Within r2SCAN+U shifted to the HSE06 gap, ZnCo3O7 in R-3 is found to have a long-wavelength index of refraction of 2.74, an ε_inf of 7.52, a n at 589 nm of 3.15, a Δn (long-wavelength limit) of 0.491, an optical anisotropy Δn (589 nm) of 0.730 and an absorption threshold for vertical transitions at α = 1 μm⁻¹ of 2.36 eV. monoclinic Rb2SrPuO4 in P2/m, No. 10 was studied in r2SCAN shifted to the HSE06 gap, where its long-wavelength index of refraction equals 1.83, its ε_inf equals 3.34, its n at 589 nm equals 1.86, its Δn (long-wavelength limit) equals 0.126, its optical anisotropy Δn (589 nm) equals 0.141 and its Abbe number (ν_d) equals 34. orthorhombic Y3GaSe6 in Cmc21, No. 36 was studied in r2SCAN+rVV10 shifted to the HSE06 gap, where its long-wavelength index of refraction equals 2.62, its ε_inf equals 6.84, its n at 589 nm equals 2.83, its Δn (long-wavelength limit) equals 0.057, its optical anisotropy Δn (589 nm) equals 0.070 and its absorption threshold for vertical transitions at α = 1 μm⁻¹ equals 2.65 eV. monoclinic C6H4CdN6O8Pb2 in C2/c, No. 15 was studied in r2SCAN+rVV10 shifted to the HSE06 gap, where its long-wavelength index of refraction equals 1.92, its ε_inf equals 3.70, its n at 589 nm equals 1.97, its Δn (long-wavelength limit) equals 0.242, its optical anisotropy Δn (589 nm) equals 0.264 and its Abbe number (ν_d) equals 31. Within r2SCAN+U shifted to the HSE06 gap, MgCrP2O7 in P-1 is found to have a long-wavelength index of refraction of 1.65, an ε_inf of 2.72, a n at 589 nm of 1.66, a Δn (long-wavelength limit) of 0.040, an optical anisotropy Δn (589 nm) of 0.042 and an Abbe number (ν_d) of 74. Within r2SCAN+U shifted to the HSE06 gap, SrCuCoF6 in C2 is found to have a long-wavelength index of refraction of 1.47, an ε_inf of 2.17, a n at 589 nm of 1.49, a Δn (long-wavelength limit) of 0.043, an optical anisotropy Δn (589 nm) of 0.048 and an Abbe number (ν_d) of 52. tetragonal Ti2Pd2AlSb in I-42d, No. 122 was studied in r2SCAN shifted to the HSE06 gap, where its long-wavelength index of refraction equals 4.59, its ε_inf equals 21.1, its n at 589 nm equals 4.48, its Δn (long-wavelength limit) equals 0.032, its optical anisotropy Δn (589 nm) equals 0.030 and its absorption threshold for vertical transitions at α = 1 μm⁻¹ equals 1.08 eV. monoclinic Cs6H2BrF3 in C2/m, No. 12 was studied in r2SCAN+rVV10 shifted to the HSE06 gap, where its long-wavelength index of refraction equals 1.62, its ε_inf equals 2.61, its n at 589 nm equals 1.64, its Δn (long-wavelength limit) equals 0.013, its optical anisotropy Δn (589 nm) equals 0.014 and its Abbe number (ν_d) equals 31. Within r2SCAN+rVV10 shifted to the HSE06 gap, Bi2MgSe4 in R-3m is found to have a long-wavelength index of refraction of 3.46, an ε_inf of 12.0, a n at 589 nm of 4.36, a Δn (long-wavelength limit) of 0.062, an optical anisotropy Δn (589 nm) of 0.245 and an absorption threshold for vertical transitions at α = 1 μm⁻¹ of 1.77 eV. Within r2SCAN+rVV10 shifted to the HSE06 gap, monoclinic Hg5I2 in C2/m, No. 12 is found to have a long-wavelength index of refraction of 3.50, an ε_inf of 12.2, a n at 589 nm of 4.22, a Δn (long-wavelength limit) of 0.587, an optical anisotropy Δn (589 nm) of 1.407 and an absorption threshold for vertical transitions at α = 1 μm⁻¹ of 1.22 eV. K5BrCl4 in C2/m was studied in r2SCAN+rVV10 shifted to the HSE06 gap, where its long-wavelength index of refraction equals 1.56, its ε_inf equals 2.44, its n at 589 nm equals 1.58, its Δn (long-wavelength limit) equals 0.001, its optical anisotropy Δn (589 nm) equals 0.001 and its Abbe number (ν_d) equals 47. RbLiGa2Br8 in R-3 was studied in r2SCAN+rVV10 shifted to the HSE06 gap, where its long-wavelength index of refraction equals 1.84, its ε_inf equals 3.40, its n at 589 nm equals 1.88, its Δn (long-wavelength limit) equals 0.019, its optical anisotropy Δn (589 nm) equals 0.021 and its Abbe number (ν_d) equals 30. Within r2SCAN shifted to the HSE06 gap, orthorhombic MgCdNp2O8 in Cmmm, No. 65 is found to have a long-wavelength index of refraction of 2.14, an ε_inf of 4.56, a n at 589 nm of 2.20, a Δn (long-wavelength limit) of 0.318, an optical anisotropy Δn (589 nm) of 0.362 and an Abbe number (ν_d) of 22. Within r2SCAN shifted to the HSE06 gap + SOC, orthorhombic CsBi3S5 in Pnma, No. 62 is found to have a long-wavelength index of refraction of 3.21, an ε_inf of 10.3, a n at 589 nm of 4.01, a Δn (long-wavelength limit) of 0.168, an optical anisotropy Δn (589 nm) of 0.415 and an absorption threshold for vertical transitions at α = 1 μm⁻¹ of 1.67 eV. triclinic CaLa4Cu6S10 in P-1, No. 2 was studied in r2SCAN shifted to the HSE06 gap, where its long-wavelength index of refraction equals 2.72, its ε_inf equals 7.38, its n at 589 nm equals 2.97, its Δn (long-wavelength limit) equals 0.092, its optical anisotropy Δn (589 nm) equals 0.135 and its absorption threshold for vertical transitions at α = 1 μm⁻¹ equals 2.73 eV. Within r2SCAN+U shifted to the HSE06 gap, tetragonal MnZr(AsO4)2 in I-4m2, No. 119 is found to have a long-wavelength index of refraction of 1.91, an ε_inf of 3.65, a n at 589 nm of 1.94, a Δn (long-wavelength limit) of 0.112, an optical anisotropy Δn (589 nm) of 0.117 and an Abbe number (ν_d) of 42.